Calculated properties

With GGA-PBEsol, we obtain for FeCoSi2 (P4/mmm) a formation enthalpy of -0.57 eV per atom. With GGA-PBEsol, we obtain for ordered Cs₀.₄Li₀.₆At (C2/m, No. 12) ((100) biaxial strain, ε = +2.4%) a strain-induced change in total energy of 1.901 meV atom⁻¹ and an average of the two in-plane principal stresses (tension taken as positive) of 0.307 GPa. With GGA-PBEsol, we obtain for BaIrSiO₆ (P312, No. 149) (uniaxially strained by +2% along [112̄0], zero transverse strain) a magnetic moment per atom of 0.14 Bohr magnetons per atom. With r²SCAN+SOC, we obtain for HfCu4ZnAl2 (P4/mmm) a mean atomic volume of 13.8 A^3/atom. Calculations on ordered Ca₂NCl₀.₅I₀.₅ (P6̄m2, No. 187) with GGA-PBEsol yield an εs of 14.2. With r²SCAN, we obtain for CaPd₂Sn (R3̄m, No. 166) a mean atomic volume of 21.3 A^3/atom. With HSE06, we obtain for BaNi₂Pb₂O₇ (I4/mmm, No. 139) (keeping the BaNi₂Sn₂O₇ lattice) a largest local magnetic moment (spin contribution) of 1.750 μ_B. Calculations on NaLaTe₂ (R3̄m, No. 166) with GGA-PBEsol yield a conduction-band effective mass of 0.46 m_e.